- NH3 on NH/Rh(211) at a precoverage of 9.4 NH/nm², lateral cell area: 1.07 nm²: rev-vdW-DF2 length of the longest N-H bond within the adsorbed species 1.04 angstrom
- hexagonal molybdenum monocarbide (MoC) [P-6m2, no. 187], interstitial magnesium diffusion: r2SCAN (remark: not checked against measurements) in-plane migration barrier, (001) plane 1.78 eV, upper bound on the barrier to 3D long-range migration, Em 3.68 eV, highest saddle-point energy along the Mg diffusion path relative to bulk Mg 9.71 eV
- ordered Hf0.5Zr0.5O2 [Pc, no. 7], complex of substitutional aluminum on the hafnium site and substitutional yttrium on the hafnium site (AlHf–YHf), polar orthorhombic phase, Hf and Zr in alternate (001) planes, charge -1, spin 1/2, about C1 symmetry, nucleus: O with 1 Al at 1.99 Å, 1 Hf at 2.06 Å, 1 Zr at 2.21 Å and 1 O at 2.29 Å, 2.29 Å from the atom with the most spin: PBEsol on HSE06 geometries (remark: this charge is never the stable one) isotropic ¹⁷O hyperfine constant A_iso -36.9 MHz, ¹⁷O anisotropic hfi parameter (A∥ − a)/2 -46.0 MHz, ¹⁷O CQ -3.77 MHz, Voronoi atomic spin population ρ 0.295 electrons
- α-cristobalite SiO2(101) with 4.9 F per nm², then modified (added HF: 3.7 per nm²), recoil ejection of SiF2(OH) from the surface, kick along the outward normal to the group SiF2(OH) as a whole, which has 1 Si-O bond to the surface and whose Si lies 1.03 Å below the highest atom, 1.63 nm² cell at 0 K, one trajectory after a recoil of 13.49 eV: r2SCAN molecular dynamics net potential-energy increase ΔEp after 10.3 fs 1.89 eV, net potential-energy increase ΔEp after 20.8 fs 3.71 eV, net potential-energy increase ΔEp after 32.06 fs 5.54 eV, net potential-energy increase ΔEp after 46.43 fs 7.75 eV, net potential-energy increase ΔEp after 65.93 fs 9.70 eV, net potential-energy increase ΔEp after 91.43 fs 10.71 eV
- gas-phase dissociation SeH(hmds) → Se(hmds) + H, hmds: bis(trimethylsilyl)amido: B2GP-PLYP-D3(BJ)//ωB97X-D3(BJ) (remark: not checked against measurements) bond dissociation energy at 0 K 2.71 eV
- amorphous In-Zn oxide (In:Zn = 1:1), O atom (bonded to 3 In and 1 Zn; 3.08 Å from the defect) at interstitial H (charge -1; as a hydroxyl; nearest metals Zn at 2.3 Å, In at 2.5 Å, Zn at 2.5 Å, Zn at 2.7 Å and In at 3.0 Å): HSE06 on r2SCAN geometries (remark: such values missed their lab check; a learned potential made the glass; it may ionize in a larger cell; metals trap two of the electrons, and in HSE06 such forms are almost never as stable as charge +1; includes a lasting rearrangement of the glass) C_Q(¹⁷O) 1.67 MHz
- aqueous-phase B–O bond breaking in the BF2-OSi(OH)3 borosilicate-glass cluster model by anionic OH⁻ with N(CH3)4⁺, 1 M pre-complexed etchant, +3 explicit H2O, associative route: r2SCAN-D4/SMD//B3LYP-D4 (remark: this method missed its lab check; no saddle was found, so a constrained structure stands in for it; in ωB97M-V/SMD it lies below a neighboring minimum, so is no barrier from that side) Gibbs free energy of the first transition state (B-O bond formation and 2 H transfers) relative to the separated reactants at 25 °C -31.1 kJ/mol
- MgAl2O4 in the amorphous state, reaction Mg-O + HF → Mg-F + H-O of one molecule with one Mg-O bond, at one 1.96 Å bond picked for a low transition state, with the attacked Mg bonded to 5 O, and the leaving O to 2 Al and 1 Mg at angles of 109° and 133° to the bond, before the molecule comes: r2SCAN+rVV10 (remark: a learned potential made the glass) net charge on the attacked Mg by Bader partitioning 1.69 e, partial charge (Bader) on the leaving O -1.66 e
- the gas-phase dissociation TiCl3(hmds)⁺ → TiCl3⁺ + hmds, hmds: bis(trimethylsilyl)amido: ωB97M-V//ωB97X-D3(BJ) (remark: not checked against measurements) D(0 K) 3.85 eV
- amorphous Si28B6P4O75 (BPSG, 3 B : 2 P : 14 Si), reaction P-O + CH3OH → P-OCH3 + H-O of one molecule with one P-O bond, at a representative 1.57 Å P–O bond, attacked P coordinated by 4 O, leaving O by 1 P and 1 Si, P–O–Si angle 123°: r2SCAN+rVV10 (remark: this method missed its lab check on reaction energies; the glass is a bond-switching model) reaction energy ΔE referenced to the isolated molecule and the bare glass, negative if favorable -0.08 eV
- bare InP(110), Cl atom (in Cl3Ti; bonded to Ti; one of 3 alike) of the adsorbed product of the step TiCl4 → TiCl3* + Cl*, coverage 0.68 per nm²: HSE06 ΔSCF on r2SCAN+rVV10 geometries (remark: not checked against measurements; the product may have lower forms) ΔBE(Cl 2p3/2) vs. Cl bonded to Ti in TiCl4(g) -1.57 eV
- pristine Cu2O(111), O atom (bonded to H and C, and to Cu of the surface; donating an H bond to O) of intact adsorbed EtOH, coverage 0.81 × 10¹⁴ cm⁻²: r2SCAN on r2SCAN+rVV10 geometries (remark: another termination may be more stable; the surface is metastable, as it has a lower form; includes a rearrangement of the slab) Bader charge on O in the ground state -1.20 e, O Bader charge (core-hole state, incl. hole charge) -0.81 e, change in adsorbate Bader electron population from the ground state to the core-hole state (overestimates electron transfer) 0.25